hybrid DFT (HSE06) predicts that Mg<sub>2</sub>O<sub>3</sub>Zn [P6<sub>3</sub>mc] (remark: doubtful: it includes the strain energy of another functional's geometry) has an energy difference ΔE with respect to the P3m1 arrangement having 17% dissimilar-atom pairs of -2.216 meV atom⁻¹.
WC gives TaW3Mo2N6 [P3m1] (+1.6% biaxial strain in the (0001) plane) an electronic DOS in a window of about ±0.4 eV centered on the Fermi energy of 0.519 states/eV per atom.
DFT (PBEsol) predicts that AsGa<sub>3</sub>NP [P3m1] (on the lattice of Al3NPAs) has an electronic DOS in a window of about ±0.2 eV centered on the Fermi energy of 0.088 states/eV per atom.
DFT (r2SCAN) predicts that CuTi<sub>3</sub> [Pm-3n] has a ΔE<sub>f</sub> of 0.0 eV atom⁻¹.
HSE03 predicts that CrNiSe<sub>2</sub> [P-3m1] (at 2.5 GPa) has a magnetic moment of 0.5 μB per atom.
DFT-LDA predicts that Co<sub>3</sub>Cu<sub>3</sub>Ni<sub>2</sub> [Pmm2] has a magnetic moment of 0.7 μB per atom.
B3LYP predicts that In<sub>3</sub>PSb<sub>2</sub> [I-4m2] has a calculated E<sub>gap</sub> of 0.4 eV.
DFT-LDA predicts that BaO<sub>6</sub>SrZr<sub>2</sub> [R3m] has a volume per atom of 14 Å3/atom.
PBE+U predicts that brownmillerite-type FeO<sub>5</sub>ScSr<sub>2</sub> has a largest atomic spin magnetic moment of 4.150 Bohr magnetons.
PW91 predicts that a freestanding sheet of GST124 (remark: doubtful) has an ionization potential of 4.6 eV.
HSE06@PBE predicts that a freestanding sheet of SeTeW (+1% uniaxial strain along a shortest lattice vector) has a calculated E<sub>gap</sub> of 1.8 eV.
DFT (PBE) predicts that F<sub>2</sub>N<sub>2</sub>PbSi [Cmmm] (at 7.5 GPa) (remark: doubtful) has an electronic DOS in a window of about ±0.2 eV centered on the Fermi energy of 0.529 states/eV per atom.
DFT (PBE) gives NiCdCuAl [F-43m] (on the lattice of NiPtCuAl) an electronic DOS in a window of about ±0.2 eV centered on the Fermi energy of 0.357 states/eV per atom, a Fermi velocity averaged over the Fermi surface of 8.908 10⁵ m/s and a largest atomic spin magnetic moment of 0.000 Bohr magnetons.
DFT (PBE) gives sodium perrhenate [I4<sub>1</sub>/a] a volume per atom of 15 Å3/atom.
MACE-MPA-0 (machine-learned potential) predicts that Mg3ZnO4 [R-3m] has an energy difference ΔE with respect to the P21/m phase of 2.04 meV atom⁻¹.
DFT (PBEsol) gives BaHfS3 [P63/mmc] (remark: doubtful: the gap is so narrow that the bands may be crossed or inverted) a calculated smallest valence-to-conduction band gap at the same k-point of 0.078 eV.